Simulation summary

rev-vdW-DF2//r2SCAN+rVV10 predicts that the reaction Ba* + 2 F* + 2 CO(g) → Ba vacancy + BaF2(CO)2(g) at a top Ba atom (originally bonded to 7 F) on BaF2(111) (1.48 nm² cell) (remark: not checked against measurements) has an overall reaction energy, normalised to the number of atoms removed of 5.05 eV.

HSE06-D3(BJ)//r2SCAN+rVV10 gives the etch reaction SnF4(s) + H2O(g) → SnF3(OH)(g) + HF(g) of bulk SnF4 in I4/mmm (remark: only r2SCAN+rVV10 has a lab check's verdict) an overall reaction energy, normalised to the number of atoms removed of 1.92 eV.

RPBE//r2SCAN+rVV10 gives the etch reaction Fe(s) + 2 HCl(g) + 2 pyridine(g) → FeCl2(py)2(g) + H2(g) (py = pyridine) of solid iron in Im-3m (remark: only r2SCAN+rVV10 has a lab check's verdict) an overall reaction energy, normalised to the number of atoms removed of -1.20 eV.

HSE06-D3(BJ)//r2SCAN+rVV10 gives the reaction Al* + 3 F* + 3 Zn(C2H5)2(g) → Al vacancy + Al(C2H5)3(g) + 3 ZnF(C2H5)(g) at a top Al atom (originally bonded to 5 F) on α-AlF₃(11-20) surface (1.39 nm² surface cell) (remark: r2SCAN+rVV10 missed its lab check on which materials etch) an overall reaction energy, normalised to the number of atoms removed of 6.13 eV.